Compound; System; Functional; Remark; Result
α-cristobalite SiO₂(101) at a hydroxyl coverage of 4.9 nm⁻² (one OH per silanol Si); reaction O-H* + GeCl4 + NH3 → O-GeCl3* + NH3·HCl (first ligand exchange), simulation cell of area 1.63 nm²; rev-vdW-DF2//r2SCAN+rVV10; r2SCAN+rVV10 missed its lab check on barriers; "activation energy Ea measured from the adsorbed state 0.22 eV; TS energy relative to isolated reactants -0.95 eV; back-reaction barrier from the surface-bound products 0.63 eV"
Ge(110) with H termination away from the reaction site; "reaction GeH3* + H* → GeH2* + H2(g) (elimination from an adsorbed fragment; the group's H leaves with the other site's H) at two bonded surface atoms (Ge-GeH3 and Ge-H), surface supercell of 1.36 nm²"; r2SCAN+rVV10; not checked against measurements; activation energy barrier (Ea) 1.93 eV